Computed values

compound; symmetry; functional; result
Cu₃TiO₄; C2/m, No. 12; r2SCAN+U; energy of formation -1.64 eV/atom
Zn₃ZrS₅; Pmc2₁, No. 26; r2SCAN+rVV10; net moment 0.00 μB/atom
ScGaAl₂O₆; Cm, No. 8; G₀W₀@r2SCAN, before the exciton; calculated band gap by G0W0, before the exciton 6.72 eV
CuNi₉O₁₀; P1̄, No. 2; HSE06; energy of formation -1.38 eV/atom
Mg3B6C8; P21/c; HSE06; calculated least direct gap 1.39 eV
NbVF₆; P1̄, No. 2; r2SCAN+U; volume 14.5 Å³/atom
Ru₃WO₈; Immm, No. 71; r2SCAN; bulk modulus 261 GPa
MnAl₂Si; P4₂/mnm, No. 136; r2SCAN; volume 15.1 Å³/atom
Fe₂Ir₃B; P6₃/mmc, No. 194; r2SCAN; net moment 0.00 μB/atom
BaCo₄F₁₂; C2/m, No. 12; r2SCAN+U; net moment 0.00 μB/atom
Rh₂BeAl; P4/mmm, No. 123; r2SCAN; bulk modulus 221 GPa
TbInSiO₅; C2/c, No. 15; r2SCAN; "density 6.43 g/cm³; energy above competing phases 50 meV/atom"